Simulation summary

Calculations on molybdenum impurity at the CSL Σ3 (112)[1-10] symmetric tilt boundary in face-centred cubic copper (one impurity atom per 0.63 nm²) with GGA-PBEsol (remark: only its sign in r2SCAN was checked against measurements) yield a solute-induced change in the work of separation per solute atom in the Rice-Wang model, lowest-energy site on either fracture surface (negative = embrittling) of 0.15 eV.